Sr3InRhO6 (space group R-3c), Mg_In center, in the growth that favours it most
functional: r2SCAN with HSE06 band edges
remark: further charges may be stable
formation energy for E_F in the middle of the band gap: -0.34 eV

Ca2Ir3PtGe4 (space group P-4m2)
functional: r2SCAN
Pt-site V_zz: 9.43 ×10²¹ V/m²
(V_xx − V_yy)/V_zz at the Pt site: 0.00

Pd2Si(10-10) with an IrO2(100) overlayer
functional: r2SCAN+rVV10
work of separation per unit area: 2.59 J m⁻²
shortest nearest-neighbour distance across the interface: 1.66 Å
contact potential V_c: 1.56 eV

La2MgFeO6 (space group C2/m)
functional: r2SCAN+U shifted to the HSE06 gap
photovoltaic efficiency limit of a 0.5 μm film from direct optical transitions: 11.5 %

CaPtP (space group Pmc21), electrons
functional: HSE06 with spin–orbit coupling
highest power factor normalised by the relaxation time at 900 K with a Seebeck coefficient of magnitude no less than 100 microvolts per K: 29 ×10¹⁰ W/(m K² s)

Bi2(CO3)3 (space group I2_13), neutral v_C center, C-rich
functional: r2SCAN
formation energy without structural relaxation: 10.15 eV
net magnetic moment change Δμ: 2 Bohr magnetons

TlSbP2S6 (space group P21)
functional: r2SCAN with spin–orbit coupling
intrinsic carrier concentration n_i at T = 900 K: 9.8e+14 per cm³

KSnAs (space group P6_3mc), holes
functional: r2SCAN with spin–orbit coupling
remark: The undoped crystal's own electrons and holes change the coefficient by 10 μV/K or more up to 10¹⁸ per cm³ at 900 K, and the second set's often at heavier doping and lower temperature too. Those values hang on the gap, and on giving electrons and holes the same relaxation time. r2SCAN usually makes a gap too narrow. HSE06 gives these bands a gap of 0.87 eV
Seebeck coefficient α for a doping density of 1e+21/cm³ at 600 K: 43 μV K⁻¹

Sr2Ag2F7 (space group C2/m)
functional: r2SCAN shifted to the HSE06 gap
RI at 589 nm: 1.15

Pt3ZnB (space group C2/m)
functional: r2SCAN
(V_xx − V_yy)/V_zz at the B site: 0.23

NiPd3S4 (space group P4_2/m)
functional: HSE06 with spin–orbit coupling
Seebeck coefficient at zero doping and 600 K with 1/τ(E) ∝ DOS(E): -619 μV K⁻¹
Seebeck coefficient at zero doping and 900 K with 1/τ(E) ∝ DOS(E): -547 μV K⁻¹

FeCoPt2 (space group P4/mmm)
functional: r2SCAN with spin–orbit coupling
Fe orbital magnetic moment (spin quantization axis along c): 0.068 Bohr magnetons
Pt orbital magnetic moment (spin quantization axis along c): 0.074 Bohr magnetons
orbital contribution to the Fe magnetic moment with spins oriented along the a axis: 0.081 Bohr magnetons
orbital contribution to the Co magnetic moment with spins oriented along the a axis: 0.073 Bohr magnetons
orbital contribution to the Pt magnetic moment with spins oriented along the a axis: 0.078 Bohr magnetons